Q: What does r²SCAN+rVV10 give for Ti2Si3 (P63/mmc)?
A: The average volume per atom is 16.5 Å³/atom.

Task: estimate the HSE06 result for ZrPt2Cu (I4/mmm).
Answer: elastic Debye temperature θD 315.6 K